Simulation summary

the reactant complex of the gas-phase addition Mo((CH3)3CN)2(N(CH3)2)2 + CH3OH → Mo((CH3)3CNH)((CH3)3CN)(N(CH3)2)2(CH3O), singlet by ωB97X-D3(BJ) => H-O bond length (bond that breaks during the reaction) 0.98 Å, Mayer bond order of the reaction's scissile H–O bond 0.89, Mo–O separation for the bond created by the reaction 3.70 Å, Mayer bond order of the new Mo–O bond made by the reaction 0.06, H–N separation for the bond created by the reaction 2.94 Å, Mayer bond order of the new H–N bond made by the reaction 0.00
transition state of the gas-phase protolysis Ni(acac)2 + HCOOH → Ni(HCOO)(acac) + Hacac, triplet path; Hacac: acetylacetone (enol), acac: acetylacetonate by ωB97X-V => d(H–O) of the forming bond 1.04 Å, BO_Mayer(H–O) of the forming bond 0.73
reaction of RhCl3 with H2O2 to form Rh(OOH)Cl2 and HCl in the gas phase by ωB97X-D3(BJ) => bond distance d(H–O) (reactant 2, reacting bond) 0.97 Å, MBO of the reacting H–O bond in reactant 2 0.98